Calculated properties

When a neutral vacancy on the Ga sublattice (site 1 of 2) in InGa3P2As2 [Amm2, orthorhombic] (32-atom host supercell, chemical potentials taken from the elemental phases) is calculated with HSE06 (remark: doubtful: it includes the strain energy of another functional's geometry), the formation energy is 4.54 eV.
We ran BEEF-vdW on a neutral Se vacancy (next to 1 Cd, 1 Mg and 2 Zn) in MgCd2ZnSe4 [Pm] (32-atom cell, from the pure elements) (remark: doubtful: it includes the strain energy of another functional's geometry) and found that its formation energy is 2.82 eV.
When a neutral vacancy on the O sublattice in Ti6NO2 [P-31m, trigonal] (27-atom host supercell, chemical potentials taken from the elemental phases) is calculated with SevenNet-0 (machine-learned potential), the formation energy is 5.39 eV.
When a neutral vacancy on the Mg sublattice (site 3 of 3) in Mg5RhCu4 [P4/mmm, tetragonal] (40-atom host supercell, chemical potentials taken from the elemental phases) is calculated with r2SCAN, the formation energy is 2.48 eV.
We ran LDA on a neutral In-on-Zr antisite defect in Zr4Au3In [P4/mmm, tetragonal] (32-atom host supercell, chemical potentials taken from the elemental phases) (remark: doubtful: it includes the strain energy of another functional's geometry) and found that its formation energy is 0.40 eV.
We ran PET-MAD-S 1.6 (machine-learned potential) on a neutral H interstitial defect in Zr3Nb2N5 [C2/m, monoclinic] (30-atom host supercell, chemical potentials taken from the elemental phases) and found that its formation energy is 1.28 eV.
When a neutral vacancy on the In sublattice (site 1 of 7) in In7GaAsSb7 [P1, triclinic] (48-atom host supercell, chemical potentials taken from the elemental phases) is calculated with SevenNet-0 (machine-learned potential), the formation energy is 1.22 eV.
We ran PET-OMat-S (machine-learned potential) on a neutral vacancy on the Rh sublattice (next to 2 Pt and 10 Rh) in Rh5Pt [P-62m, hexagonal] (36-atom simulation cell, Rh-rich chemical potentials) and found that its formation energy is 1.31 eV.
When a neutral vacancy on the Ge sublattice in Rb2ZnGe [Cmcm, orthorhombic] (32-atom host supercell, chemical potentials taken from the elemental phases) is calculated with PET-OMat-S (machine-learned potential), the formation energy is 1.55 eV.
When a neutral Ge-on-Sr antisite defect in melilite-type Sr2MnGe2O7 (48-atom host supercell, chemical potentials taken from the elemental phases) is calculated with AM05 (remark: doubtful: it includes the strain energy of another functional's geometry), the formation energy is 5.43 eV.
When a neutral vacancy on the F sublattice (site 6 of 6) in AuSb2F12 [P-1, triclinic] (30-atom host supercell, chemical potentials taken from the elemental phases) is calculated with SevenNet-0 (machine-learned potential) (remark: doubtful: it includes the strain energy of another functional's geometry), the formation energy is 2.29 eV.
We ran HSE06 on a neutral F interstitial in VNb4O12 [P1] (34-atom cell, from the pure elements) (remark: doubtful: it includes the strain energy of another functional's geometry) and found that its formation energy is -0.64 eV.
When a neutral Mn-on-Al antisite defect (12-fold site) in Mn2CoAl3 [P4/mmm, tetragonal] (24-atom host supercell, chemical potentials taken from the elemental phases) is calculated with r2SCAN, the formation energy is 1.05 eV.
We ran r2SCAN on a neutral Sn vacancy in Y2AgSn [P4/mmm] (32-atom cell, from the pure elements) and found that its formation energy is 2.32 eV.
When a neutral vacancy on the S sublattice (site 1 of 4) in Cd4SnS4Se [Cm, monoclinic] (30-atom host supercell, chemical potentials taken from the elemental phases) is calculated with PBEsol, the formation energy is 2.59 eV.
We ran PBEsol on a neutral Ti vacancy in Ti2Rh6B [Fm-3m] (36-atom cell, from the pure elements) (remark: doubtful) and found that its formation energy is 4.87 eV.
When a neutral Sc-on-Co antisite in ScRh2CoB [P4/mmm] (30-atom cell, from the pure elements) is calculated with r2SCAN (remark: doubtful), the formation energy is 0.77 eV.
When a neutral P-on-As antisite in Sr2Au2PAs [P-6m2] (24-atom cell, from the pure elements) is calculated with revTPSS (remark: doubtful: it includes the strain energy of another functional's geometry), the formation energy is 0.03 eV.
We ran HSE06 on a neutral O interstitial defect in Al2NP [Pmn2_1, orthorhombic] (32-atom host supercell, chemical potentials taken from the elemental phases) (remark: doubtful: it includes the strain energy of another functional's geometry) and found that its formation energy is -2.50 eV.
When a neutral vacancy on the Co sublattice (next to 4 Co and 8 Ni) in Co2Ni3Cu2 [I4mm, tetragonal] (35-atom host supercell, chemical potentials taken from the elemental phases) is calculated with PBEsol, the formation energy is 1.84 eV.
We ran PET-OMat-S (machine-learned potential) on a neutral Pd-on-Pt antisite defect (next to 5 Ge, 2 Pd, 2 Pt and 1 Si) in Pd3Pt5Si2Ge6 [Pm, monoclinic] (32-atom host supercell, chemical potentials taken from the elemental phases) and found that its formation energy is 0.08 eV.
When a neutral La-on-Cu antisite in LaPt3Cu2 [P6/mmm] (36-atom cell, from the pure elements) is calculated with SevenNet-l3i5 (machine-learned potential), the formation energy is 1.02 eV.
When a neutral Sc vacancy in YScCu [I4mm] (27-atom cell, from the pure elements) is calculated with r2SCAN+SOC (remark: doubtful: it includes the strain energy of another functional's geometry), the formation energy is 1.41 eV.
When a neutral Nb-on-W antisite in Nb2WSi3C6 [P3m1] (48-atom cell, from the pure elements) is calculated with r2SCAN, the formation energy is -1.20 eV.